Computed values

formula	symmetry	theory	remark	result
rhombohedral Cd2DySbO6	R3, rhombohedral	DFT-r2SCAN	4f levels left out	E_above_hull 6 meV/atom; mass density 7.64 g/cm³; E_form (SOC) -2.089 eV per atom
beta-sodium ferrite	-	r²SCAN+U	-	∂Eg/∂p 5.2 meV/GPa; calculated ∂Eg/∂(ln V) -0.39 eV; calculated dE_g^dir/d ln V -0.39 eV; logarithmic derivative of the magnetic moment with respect to volume 0.07; bulk modulus under hydrostatic loading 75.7 GPa